Calculated properties

| Formula | Space group | System | Method | Result |
|---|---|---|---|---|
| AgMnIO$_{6}$ | No. 149 | transition: Curie | r²SCAN+U fit to orders, mean field | Curie temperature T$_{C}$ in the mean-field approximation (energy-mapping method) 40 K |
| SrNiO2 | Fd-3m | transition: Curie | r²SCAN+U fit to orders | Curie temperature T$_{C}$ in the mean-field approximation (energy-mapping method) 51 K; Weiss temperature θ from a fit to spin-configuration energies 51 K; magnon band width W$_{mag}$ (fit to spin configurations) 19 meV; spin-wave stiffness D from energy mapping 18 meV Å² |
| CrSeI | No. 131 | transition: Curie | r²SCAN fit to orders, mean field | Curie temperature T$_{C}$ in the mean-field approximation (energy-mapping method) 352 K |